DFT results

1. an O vacancy near the interface of SiO2 on relaxed Si0.75Ge0.25(001), 0.0 Å into the amorphous SiO2 from interface 1, at a site bonded to 2 Si: TASK (remark: one site in one model; shallow levels aren't counted) lowest-energy charge state over the entire Si$_{0.75}$Ge$_{0.25}$ bandgap 0.00 e